Calculated properties

Co2YCaSi (Imm2) | HSE06 | Debye temperature from elastic constants 321.1 K
Al5In3PAs7 (Pm) | MACE-MPA-0 (machine-learned potential) | Debye temperature from elastic constants 291.7 K
Sr2Mg2ZnCu3Si4 (Cm) | r2SCAN | Debye temperature from elastic constants 417.3 K
HfPb (Cmcm) | PET-OMat-S (machine-learned potential) | Debye temperature from elastic constants 164.9 K
PuSi3 (P4/mmm) | SevenNet-0 (machine-learned potential) | Debye temperature from elastic constants 266.9 K
Ni2Pt2CoMn (P2) | PET-OMat-S (machine-learned potential) | Debye temperature from elastic constants 354.3 K
Co2Cr (Pnma) | PBEsol | Debye temperature from elastic constants 635.3 K
Ga2TiMg (P4/mmm) | HSE06 | Debye temperature from elastic constants 463.4 K
HgNb3Ta2 (Cmmm) | HSE06 | Debye temperature from elastic constants 256.2 K
B5P3As2 (C2) | GFN1-xTB (tight binding) | Debye temperature from elastic constants 817.4 K
ZrGeO4 (I41/amd) | PBEsol | Debye temperature from elastic constants 581.3 K
PdIr3 (Pmmn) | PBEsol | Debye temperature from elastic constants 334.0 K
HgPbBaO2Cl2 (Cm) | PBEsol | Debye temperature from elastic constants 169.2 K
AgTiHf (P4/nmm) | MACE-MPA-0 (machine-learned potential) | Debye temperature from elastic constants 279.3 K
Li2NbVTe4 (P-6m2) | PBEsol | Debye temperature from elastic constants 279.9 K
Mo2TaBC (Pmc2_1) | PBEsol | Debye temperature from elastic constants 482.9 K
Zr2N2Te (P-3m1) | PET-OMAD-S (machine-learned potential) | Debye temperature from elastic constants 419.4 K
InNb3N (Cmcm) | PBEsol | Debye temperature from elastic constants 352.8 K
Lu5CSe4 (I4/m) | r2SCAN | Debye temperature from elastic constants 280.9 K
W7Ta (Cmmm) | PET-MAD-S 1.6 (machine-learned potential) | Debye temperature from elastic constants 326.7 K
Be2Zn5S7 (R3m) | r2SCAN | Debye temperature from elastic constants 414.2 K
Zn3MgS3Se (Cm) | PBEsol | Debye temperature from elastic constants 313.7 K
VIr3 (I4/mmm) | r2SCAN | Debye temperature from elastic constants 457.2 K
CdTiO3 (cadmium titanate) (Pnma) | HSE06 | Debye temperature from elastic constants 598.4 K